- Al$_2$PAs [P3m1], at the lattice parameters of Ga$_2$PAs: DFT-HSE06 (remark: without LO-TO splitting) top zone-centre optical mode 471 cm-1
- Ag$_2$HgSnS$_2$Se$_2$ [Fmm2]: BEEF-vdW E$_{form}$ -0.22 eV atom⁻¹
- LiZn2ScSe4 [I-42m], at 1 GPa: DFT-r2SCAN static k value 8.8
- Bi2In2SO5 [P1]: DFT-r2SCAN mean interatomic distance between sulfur and its 4 nearest neighbouring atoms 2.690 Å
- fluorite-type SrBr$_2$: BEEF-vdW lowest optical-branch frequency at the BZ center (negative for an imaginary mode) 92.00 cm-1
- GeSc4STe6 [P-3m1]: HSE03 calculated smallest direct gap 1.171 eV
- MgZnSeTe [R3m], (0001) plane strained biaxially by -1.6%: DFT-HSE06 calculated E$_{gap}$ 2.46 eV
- ZrAuCu$_4$ [F$\bar{4}$3m], (111) plane strained biaxially by -1.6%: DFT-PBEsol cell volume per atom 13.3 Å3/atom